DFT results

formula & symmetry & case & theory & E$_{form}$ [eV per atom] & observed \\
\hline
tetragonal MnGeO$_4$ & I4$_1$md & - & r2SCAN+rVV10 & -1.98 & - \\
monoclinic ordered Hf$_{2.5}$Zr$_{0.5}$S$_4$ & Pm & - & DFT-r2SCAN & -1.75 & - \\
orthorhombic Pd$_9$Si$_2$ & Pnma & - & DFT-r2SCAN & -0.45 & - \\
orthorhombic HgTi$_2$O$_5$ & Cmcm & - & DFT-r2SCAN & -2.50 & - \\
Pt4Cu3 & P63/mmc & - & DFT-r2SCAN & -0.15 & - \\
triclinic sodium teflate & P-1 & - & r2SCAN+rVV10 & -2.22 & - \\
Hf3TaMo4C8 & P63/mmc & - & DFT-r2SCAN & -0.52 & - \\
tetragonal Na$_4$RhH$_5$ & I4/m & - & r2SCAN+rVV10 & -0.23 & - \\
tetragonal CuCd$_2$InSe$_4$ & I-42m & - & r2SCAN+rVV10 & -0.62 & - \\
monoclinic CdGa$_7$Al$_7$PbAs$_{16}$ & C2 & - & DFT-HSE06 & -0.45 & - \\
orthorhombic ordered In$_{0.5}$GaAl$_{0.5}$O$_3$ & Pna2$_1$ & - & r2SCAN+rVV10 & -2.35 & - \\
trigonal Ba$_3$(CN$_2$)$_2$ & P-3m1 & - & r2SCAN+rVV10 & -0.80 & - \\
Li2NdAgOTeS & Pmmn & - & r2SCAN+rVV10 & -1.76 & - \\
cubic TcSb & P2$_1$3 & - & DFT-r2SCAN & 0.12 & - \\
monoclinic Y$_{11}$AgGa$_{20}$O$_{48}$ & C2 & - & r2SCANh & -2.69 & - \\
hexagonal TiTaPd$_6$ & P6$_3$/mmc & - & DFT-r2SCAN & -0.55 & - \\
rhombohedral Mg$_4$Zn$_4$P$_{12}$ON$_{24}$ & R3m & - & r2SCAN+rVV10 & -0.84 & - \\
tetragonal Sr$_4$Mg$_3$NiO$_4$ & P-4m2 & - & r2SCAN+rVV10 & -1.89 & - \\
CuAu3Al2 & Pmn21 & - & DFT (LDA) & -0.35 & - \\
KCu15Ga16Te32 & P1 & no spin & HSEsol & -0.40 & - \\
hexagonal CeNiGa & P-62m & - & DFT-r2SCAN & -0.60 & - \\
hexagonal NaPd$_6$Ag & P6$_3$/mmc & - & DFT-r2SCAN & -0.04 & - \\
orthorhombic K$_2$PtP$_2$ & Cmcm & - & r2SCAN+rVV10 & -0.63 & - \\
Li3CuAl4Si8O24 & P2 & - & DFT-r2SCAN & -2.93 & - \\
monoclinic Cr$_2$VBO$_6$ & P2$_1$/c & - & DFT-r2SCAN & -2.52 & - \\
B3 aluminum arsenide & - & - & DFT-r2SCAN & -0.63 & formation enthalpy -116.3 kJ/mol (zincblende, 300 K) \\
MgAl2Se2S2 & R-3m & - & HSE06+D3 & -1.25 & - \\
tetragonal Li$_2$In$_5$As$_3$Te$_4$ & I-4m2 & - & r2SCAN+rVV10 & -0.57 & - \\
trigonal Nb$_3$In$_2$C$_2$ & P-3m1 & - & DFT-r2SCAN & -0.50 & - \\
YHfF7 & P21 & - & DFT-r2SCAN & -4.27 & - \\
rhombohedral Hf$_2$RhPdSnAs & R3m & - & DFT-r2SCAN & -0.89 & - \\
triclinic ordered ScSiTe$_{1.5}$Se$_{1.5}$ & P1 & - & DFT-r2SCAN & -1.00 & - \\